First-principles data

Q: What does HSE06 on r2SCAN+rVV10 geometries give for a free-standing (110) film of 6 cation layers cut from tetragonal (P42/nmc) HfO2 (indexed on a 3.6 × 3.6 × 5.2 Å cell, with 2 NH3 taken up on each face per 26 Å² cell) (remark: not checked against measurements; the lowest empty level may be a vacuum state; the film left that phase as it relaxed, and what it became depends on the search; the phase may yet survive in DFT; sensitive to the arrangement of H; the k-mesh can miss a band edge)?
A: The electron affinity (mean of both faces) is 0.63 eV and the calculated band gap (counting any surface states) is 3.84 eV.

Task: estimate the r2SCAN+rVV10 result for a freestanding Hf₀.₅Zr₀.₅O₂ membrane with (111) faces and 2 cation layers, derived from the monoclinic P21/c polymorph (hafnium planes alternating with zirconium planes, each surface having 4 oxygen atom(s) per 49 Å² cell replaced with 2 fluorine atoms apiece) (remark: not checked against measurements; it may have no barrier to the lower form; only metastable; the k-mesh can miss a band edge).
Answer: electron affinity (from the bulk band edge, face with the higher vacuum level) 5.83 eV and electron affinity (from the bulk band edge, face with the lower vacuum level) 5.80 eV

Q: What does HSE06 on r2SCAN+rVV10 geometries give for a freestanding ZrO₂ membrane with (001) faces and 2 cation layers, derived from the monoclinic P21/c polymorph (no adsorbates) (remark: not checked against measurements; it may have no barrier to the lower form; only metastable; the k-mesh can miss a band edge)?
A: The electron affinity (from the bulk band edge, mean of both faces) is 2.73 eV.

Task: estimate the one-shot HSE06 on r2SCAN+rVV10 orbitals and geometries result for a free-standing (001) film of 6 cation layers cut from brookite (Pbca) TiO2 (indexed on a 9.2 × 5.4 × 5.1 Å cell, with 2 × (O added as a peroxide) on each face per 50 Å² cell) (remark: not checked against measurements; one-shot gaps come out too wide in this compound; the k-mesh can miss a band edge).
Answer: electron affinity (from the bulk band edge, face with the higher vacuum level) 4.19 eV and electron affinity (from the bulk band edge, face with the lower vacuum level) 4.11 eV